{"compound": "Pt3Zn5", "space_group": "Pmm2", "method": "DFT-PBE", "lattice parameter a [angstrom]": 4.542, "cell length b [angstrom]": 5.636, "length of lattice vector c [angstrom]": 4.634, "density [g cm⁻³]": 12.77, "mean distance to the closest neighbouring atom [angstrom]": 2.642, "shortest Zn–neighbor distance in the first coordination shell [angstrom]": 2.621}